DFT results

Task: estimate the DFT-HSE06 result for the (101) face of BiAgF<sub>4</sub> (P4/mmm) (9.8 Å thick layer).
Answer: CBM depth below vacuum 3.55 eV

Q: What does DFT-PBEsol give for the (11-20) face of SnSrTeO<sub>6</sub> (P312) (5.3 Å thick layer)?
A: The CBM depth below vacuum is 4.34 eV.

Q: What does TM give for the (010) face of Cd<sub>2</sub>MgSTe<sub>2</sub> (Imm2) (6.6 Å thick layer)?
A: The CBM depth below vacuum is 3.71 eV.

Q: What does DFT-HSE06 give for a neutral vacant Te site (VTe) (site 1 of 4) in a sheet of ordered Sb<sub>2</sub>S<sub>0.5</sub>Se<sub>0.5</sub>Te<sub>2</sub> (20-site supercell) (remark: doubtful)?
A: The CBM depth below vacuum is 4.28 eV.

Q: What does DFT (LDA) give for the (100) face of Mg<sub>2</sub>C<sub>3</sub> (Pnnm) (13.2 Å thick layer)?
A: The CBM depth below vacuum is 3.63 eV.

Q: What does HISS give for a 2D form of ordered GaTe<sub>0.375</sub>Se<sub>0.625</sub> (Cm) (1-layer) (remark: doubtful)?
A: The CBM depth below vacuum is 3.61 eV.

Q: What does DFT-r2SCAN give for the (11-20) face of Al<sub>2</sub>InBAs<sub>4</sub> (R3m) (9.8 Å thick layer)?
A: The CBM depth below vacuum is 4.21 eV.

Q: What does r²SCAN+D3(BJ) give for a sheet of TiS3 (Cmcm) (1 layer)?
A: The CBM depth below vacuum is 5.05 eV.

Task: estimate the r²SCAN+SOC result for the (001) face of UK<sub>2</sub>O<sub>4</sub> (I4/mmm) (13.2 Å thick layer).
Answer: CBM depth below vacuum 1.90 eV

Q: What does WC give for the (001) face of KAt (Fm-3m) (14.4 Å thick layer)?
A: The CBM depth below vacuum is 2.38 eV.

Task: estimate the DFT-r2SCAN result for the (11-20) face of WAl<sub>2</sub>O<sub>6</sub> (P-31m) (9.5 Å thick layer).
Answer: CBM depth below vacuum 4.93 eV

Task: estimate the MS-PBEl result for the (11-20) face of Ga<sub>2</sub>SrSi<sub>2</sub> (P-3m1) (8.4 Å thick layer).
Answer: CBM depth below vacuum 3.04 eV